| Crystal | Case | Theory | Remark | log10 of the net rate per site in s⁻¹ at 250 °C, for this reaction in the absence of competing ones | log10 of the net rate per site in s⁻¹ at 400 °C, for this reaction in the absence of competing ones | log10 of the net rate per site in s⁻¹ at 550 °C, for this reaction in the absence of competing ones |
|---|---|---|---|---|---|---|
| (-111) facet of monoclinic HfO2 bearing 2.3 terminal and 2.3 bridging hydroxyl (OH) groups per square nanometer | reaction O-[C3H9Si]* + MoO2Cl2 → O-MoOCl2(O[C3H9Si])* at a full inhibitor layer of (dimethylamino)trimethylsilane (bound by SiMe3(NMe2) + H* → SiC3H9* + C2H7N; 3.1 per nm²), less one molecule per cell,, surface cell area 1.31 nm², p = 10 Pa | transition-state theory on r²SCAN+rVV10 | not checked against measurements; a higher saddle may lie on the way; the product can fall back, so it assumes a further step that takes 1 s; the reference layer relaxed to a lower form; with estimated vibrations | 0.1 | 0.1 | -1.1 |